First-principles data

Q: What does r2SCAN give for TlPO3 (P-421c, tetragonal)?
A: The ratio of bulk to shear moduli (K/G) is 3.60, the longitudinal acoustic velocity is 2.46 km s⁻¹, the transverse wave speed cT is 1.11 km s⁻¹, the average speed of sound is 1.25 km s⁻¹, the Debye temperature TD is 147 K and the glass limit of κ_lat is 0.41 W m-1 K-1.

Task: estimate the r2SCAN result for Pr3Ag4Sn4 intermetallic (Immm, orthorhombic) (remark: metallic, and in good metals electrons carry most of the heat).
Answer: ratio of bulk to shear moduli (K/G) 1.75, longitudinal acoustic velocity 4.06 km s⁻¹, transverse wave speed cT 2.31 km s⁻¹, average speed of sound 2.57 km s⁻¹, Debye temperature TD 263 K and glass limit of κ_lat 0.57 W m-1 K-1

Task: estimate the r2SCAN+U+rVV10 result for V2O5H2 (C2/m, monoclinic).
Answer: ratio of bulk to shear moduli (K/G) 2.43, longitudinal acoustic velocity 6.13 km s⁻¹, transverse wave speed cT 3.16 km s⁻¹, average speed of sound 3.54 km s⁻¹, Debye temperature TD 498 K and glass limit of κ_lat 1.5 W m-1 K-1

Q: What does r2SCAN give for BaSr6Ca (C2/m) (remark: metallic, and in good metals electrons carry most of the heat)?
A: The ratio of bulk to shear moduli (K/G) is 2.34, the longitudinal acoustic velocity is 2.64 km s⁻¹, the transverse wave speed cT is 1.38 km s⁻¹, the average speed of sound is 1.54 km s⁻¹, the Debye temperature TD is 120 K and the glass limit of κ_lat is 0.20 W m-1 K-1.

Task: estimate the r2SCAN result for TiCoZn (Cmcm) (remark: metallic, and in good metals electrons carry most of the heat).
Answer: ratio of bulk to shear moduli (K/G) 2.10, longitudinal acoustic velocity 5.70 km s⁻¹, transverse wave speed cT 3.08 km s⁻¹, average speed of sound 3.43 km s⁻¹, Debye temperature TD 431 K and glass limit of κ_lat 1.2 W m-1 K-1

Task: estimate the r2SCAN result for Ru3Zr3SiP2 (P-62m, hexagonal) (remark: metallic, and in good metals electrons carry most of the heat).
Answer: ratio of bulk to shear moduli (K/G) 1.99, longitudinal acoustic velocity 6.76 km s⁻¹, transverse wave speed cT 3.71 km s⁻¹, average speed of sound 4.13 km s⁻¹, Debye temperature TD 494 K and glass limit of κ_lat 1.3 W m-1 K-1

Task: estimate the r2SCAN result for the barium iron ruthenium phosphide BaFeRuP2 (I-4m2, tetragonal) (remark: metallic, and in good metals electrons carry most of the heat).
Answer: ratio of bulk to shear moduli (K/G) 1.85, longitudinal acoustic velocity 4.78 km s⁻¹, transverse wave speed cT 2.68 km s⁻¹, average speed of sound 2.98 km s⁻¹, Debye temperature TD 330 K and glass limit of κ_lat 0.78 W m-1 K-1

Task: estimate the r2SCAN+rVV10 result for the yttrium tin sulfide Y5SnS5 (C2/m, monoclinic) (remark: metallic, and in good metals electrons carry most of the heat).
Answer: ratio of bulk to shear moduli (K/G) 1.53, longitudinal acoustic velocity 5.43 km s⁻¹, transverse wave speed cT 3.21 km s⁻¹, average speed of sound 3.56 km s⁻¹, Debye temperature TD 363 K and glass limit of κ_lat 0.78 W m-1 K-1

Task: estimate the r2SCAN result for Sc2Mn5B4 (Fmmm) (remark: metallic, and in good metals electrons carry most of the heat).
Answer: ratio of bulk to shear moduli (K/G) 1.93, longitudinal acoustic velocity 7.19 km s⁻¹, transverse wave speed cT 3.98 km s⁻¹, average speed of sound 4.44 km s⁻¹, Debye temperature TD 586 K and glass limit of κ_lat 1.7 W m-1 K-1

Q: What does r2SCAN+U give for FeOF (P21/c)?
A: The ratio of bulk to shear moduli (K/G) is 2.59, the longitudinal acoustic velocity is 6.48 km s⁻¹, the transverse wave speed cT is 3.27 km s⁻¹, the average speed of sound is 3.67 km s⁻¹, the Debye temperature TD is 492 K and the glass limit of κ_lat is 1.5 W m-1 K-1.

Q: What does r2SCAN give for MgSr2SbO6 (Fm-3m, cubic) (remark: metallic, and in good metals electrons carry most of the heat)?
A: The ratio of bulk to shear moduli (K/G) is 1.87, the longitudinal acoustic velocity is 6.44 km s⁻¹, the transverse wave speed cT is 3.60 km s⁻¹, the average speed of sound is 4.01 km s⁻¹, the Debye temperature TD is 511 K and the glass limit of κ_lat is 1.4 W m-1 K-1.

Task: estimate the r2SCAN result for SrRhPt intermetallic (Imma, orthorhombic) (remark: metallic, and in good metals electrons carry most of the heat).
Answer: ratio of bulk to shear moduli (K/G) 2.16, longitudinal acoustic velocity 4.33 km s⁻¹, transverse wave speed cT 2.32 km s⁻¹, average speed of sound 2.59 km s⁻¹, Debye temperature TD 287 K and glass limit of κ_lat 0.69 W m-1 K-1

Task: estimate the r2SCAN result for CuWO3F2 (P21/m).
Answer: ratio of bulk to shear moduli (K/G) 1.75, longitudinal acoustic velocity 4.82 km s⁻¹, transverse wave speed cT 2.75 km s⁻¹, average speed of sound 3.05 km s⁻¹, Debye temperature TD 390 K and glass limit of κ_lat 1.1 W m-1 K-1

Task: estimate the r2SCAN result for V2CrZn (P4/mmm) (remark: metallic, and in good metals electrons carry most of the heat).
Answer: ratio of bulk to shear moduli (K/G) 1.99, longitudinal acoustic velocity 6.33 km s⁻¹, transverse wave speed cT 3.48 km s⁻¹, average speed of sound 3.88 km s⁻¹, Debye temperature TD 492 K and glass limit of κ_lat 1.3 W m-1 K-1

Q: What does r2SCAN+U give for the cobalt fluoride CoF2 (Pbcn, orthorhombic)?
A: The ratio of bulk to shear moduli (K/G) is 2.95, the longitudinal acoustic velocity is 5.78 km s⁻¹, the transverse wave speed cT is 2.79 km s⁻¹, the average speed of sound is 3.14 km s⁻¹, the Debye temperature TD is 413 K and the glass limit of κ_lat is 1.2 W m-1 K-1.
As measured, CoF2 (rutile, P42/mnm) has a longitudinal speed of sound of 5.438 km/s (298 K, isotropic Hill average from single-crystal elastic constants, resonance), a transverse speed of sound of 2.92 km/s (polycrystal) and a Debye temperature of 422.5 K (298 K, from elastic constants, from Hill average sound velocities at room temperature, ultrasonic pulse).

Task: estimate the r2SCAN result for Al3PtPdNiZr3 (P-6, hexagonal) (remark: metallic, and in good metals electrons carry most of the heat).
Answer: ratio of bulk to shear moduli (K/G) 2.08, longitudinal acoustic velocity 5.72 km s⁻¹, transverse wave speed cT 3.10 km s⁻¹, average speed of sound 3.46 km s⁻¹, Debye temperature TD 399 K and glass limit of κ_lat 1.0 W m-1 K-1

Q: What does r2SCAN give for NbFeNiRh intermetallic (Pmmm, orthorhombic) (remark: metallic, and in good metals electrons carry most of the heat)?
A: The ratio of bulk to shear moduli (K/G) is 1.97, the longitudinal acoustic velocity is 6.10 km s⁻¹, the transverse wave speed cT is 3.35 km s⁻¹, the average speed of sound is 3.74 km s⁻¹, the Debye temperature TD is 470 K and the glass limit of κ_lat is 1.3 W m-1 K-1.

Task: estimate the r2SCAN result for Sr5Si2N6 (C2/c, monoclinic).
Answer: ratio of bulk to shear moduli (K/G) 2.15, longitudinal acoustic velocity 5.71 km s⁻¹, transverse wave speed cT 3.06 km s⁻¹, average speed of sound 3.42 km s⁻¹, Debye temperature TD 399 K and glass limit of κ_lat 1.0 W m-1 K-1

Q: What does r2SCAN+U give for the rubidium manganese oxide Rb3MnO3 (P21/c, monoclinic)?
A: The ratio of bulk to shear moduli (K/G) is 2.34, the longitudinal acoustic velocity is 3.79 km s⁻¹, the transverse wave speed cT is 1.98 km s⁻¹, the average speed of sound is 2.21 km s⁻¹, the Debye temperature TD is 241 K and the glass limit of κ_lat is 0.58 W m-1 K-1.

Q: What does r2SCAN give for Fe2La2Si2N (C2/m, monoclinic) (remark: metallic, and in good metals electrons carry most of the heat)?
A: The ratio of bulk to shear moduli (K/G) is 1.73, the longitudinal acoustic velocity is 5.04 km s⁻¹, the transverse wave speed cT is 2.88 km s⁻¹, the average speed of sound is 3.20 km s⁻¹, the Debye temperature TD is 363 K and the glass limit of κ_lat is 0.87 W m-1 K-1.

Q: What does r2SCAN give for the magnesium hafnium phosphide MgHfP2 (R-3m, rhombohedral) (remark: metallic, and in good metals electrons carry most of the heat)?
A: The ratio of bulk to shear moduli (K/G) is 1.63, the longitudinal acoustic velocity is 5.44 km s⁻¹, the transverse wave speed cT is 3.16 km s⁻¹, the average speed of sound is 3.51 km s⁻¹, the Debye temperature TD is 393 K and the glass limit of κ_lat is 0.93 W m-1 K-1.

Q: What does r2SCAN give for SrCaAg2P2 (P-3m1)?
A: The ratio of bulk to shear moduli (K/G) is 1.67, the longitudinal acoustic velocity is 4.78 km s⁻¹, the transverse wave speed cT is 2.76 km s⁻¹, the average speed of sound is 3.07 km s⁻¹, the Debye temperature TD is 326 K and the glass limit of κ_lat is 0.73 W m-1 K-1.

Task: estimate the r2SCAN+rVV10 result for Ga2ZnTe2Se2 (C2, monoclinic).
Answer: ratio of bulk to shear moduli (K/G) 1.69, longitudinal acoustic velocity 3.72 km s⁻¹, transverse wave speed cT 2.14 km s⁻¹, average speed of sound 2.38 km s⁻¹, Debye temperature TD 236 K and glass limit of κ_lat 0.49 W m-1 K-1

Q: What does r2SCAN+rVV10 give for Sr2LaIn2Sb4 (C2/m) (remark: metallic, and in good metals electrons carry most of the heat)?
A: The ratio of bulk to shear moduli (K/G) is 3.90, the longitudinal acoustic velocity is 2.80 km s⁻¹, the transverse wave speed cT is 1.23 km s⁻¹, the average speed of sound is 1.38 km s⁻¹, the Debye temperature TD is 129 K and the glass limit of κ_lat is 0.29 W m-1 K-1.

Q: What does r2SCAN+rVV10 give for C12H12CoN2O6V2 (P-1, triclinic)?
A: The ratio of bulk to shear moduli (K/G) is 1.81, the longitudinal acoustic velocity is 4.22 km s⁻¹, the transverse wave speed cT is 2.38 km s⁻¹, the average speed of sound is 2.65 km s⁻¹, the Debye temperature TD is 362 K and the glass limit of κ_lat is 1.1 W m-1 K-1.

Q: What does r2SCAN give for TiNbGaAl intermetallic (Pmmm, orthorhombic) (remark: metallic, and in good metals electrons carry most of the heat)?
A: The ratio of bulk to shear moduli (K/G) is 2.11, the longitudinal acoustic velocity is 6.13 km s⁻¹, the transverse wave speed cT is 3.31 km s⁻¹, the average speed of sound is 3.69 km s⁻¹, the Debye temperature TD is 436 K and the glass limit of κ_lat is 1.1 W m-1 K-1.

Q: What does r2SCAN+rVV10 give for the rubidium tin bromide Rb3SnBr6 (R-3, rhombohedral)?
A: The ratio of bulk to shear moduli (K/G) is 1.68, the longitudinal acoustic velocity is 2.00 km s⁻¹, the transverse wave speed cT is 1.15 km s⁻¹, the average speed of sound is 1.28 km s⁻¹, the Debye temperature TD is 113 K and the glass limit of κ_lat is 0.21 W m-1 K-1.

Task: estimate the r2SCAN+U+rVV10 result for Fr3Fe2Cl8 (C2/m) (remark: metallic, and in good metals electrons carry most of the heat).
Answer: ratio of bulk to shear moduli (K/G) 2.58, longitudinal acoustic velocity 2.49 km s⁻¹, transverse wave speed cT 1.26 km s⁻¹, average speed of sound 1.41 km s⁻¹, Debye temperature TD 131 K and glass limit of κ_lat 0.27 W m-1 K-1

Task: estimate the r2SCAN+rVV10 result for patronite VS4 (C2/c, monoclinic).
Answer: ratio of bulk to shear moduli (K/G) 2.00, longitudinal acoustic velocity 3.62 km s⁻¹, transverse wave speed cT 1.99 km s⁻¹, average speed of sound 2.21 km s⁻¹, Debye temperature TD 239 K and glass limit of κ_lat 0.55 W m-1 K-1

Task: estimate the r2SCAN result for ScZrFeCu (F-43m) (remark: metallic, and in good metals electrons carry most of the heat).
Answer: ratio of bulk to shear moduli (K/G) 2.34, longitudinal acoustic velocity 5.00 km s⁻¹, transverse wave speed cT 2.61 km s⁻¹, average speed of sound 2.92 km s⁻¹, Debye temperature TD 341 K and glass limit of κ_lat 0.87 W m-1 K-1

Task: estimate the r2SCAN+rVV10 result for the titanium tantalum telluride Ti3TaTe8 (R-3m, rhombohedral) (remark: metallic, and in good metals electrons carry most of the heat).
Answer: ratio of bulk to shear moduli (K/G) 1.74, longitudinal acoustic velocity 2.86 km s⁻¹, transverse wave speed cT 1.63 km s⁻¹, average speed of sound 1.81 km s⁻¹, Debye temperature TD 177 K and glass limit of κ_lat 0.37 W m-1 K-1

Task: estimate the r2SCAN+rVV10 result for the barium gold gallium nitride Ba2AuGaN (P21/m, monoclinic) (remark: metallic, and in good metals electrons carry most of the heat).
Answer: ratio of bulk to shear moduli (K/G) 2.58, longitudinal acoustic velocity 2.80 km s⁻¹, transverse wave speed cT 1.41 km s⁻¹, average speed of sound 1.58 km s⁻¹, Debye temperature TD 159 K and glass limit of κ_lat 0.35 W m-1 K-1